gadolinium gallium garnet (Ga₅Gd₃O₁₂) by DFT-r2SCAN -> rms displacement along one axis at 0 K (Gd) 0.030 Å, rms displacement along one axis at 0 K (Ga) 0.035 Å, rms displacement along one axis at 0 K (O) 0.053 Å
zircon-type YAsO4 [I41/amd] by DFT-r2SCAN -> mean on site force constant (Y) 230 N/m, mean on site force constant (As) 805 N/m, mean on site force constant (O) 269 N/m